DFT results

We ran RPBE on a single tantalum adatom at the B-type step edge, with its triangular microfacet, on hafnium (0001) (remark: the same calculation in r2SCAN+rVV10 missed its lab check on metal adatoms; the adatom is metastable, as it's lower once it enters or rearranges the surface) and found that its adsorption energy at the step's foot, from the free atom (negative if bound) is -6.335 eV.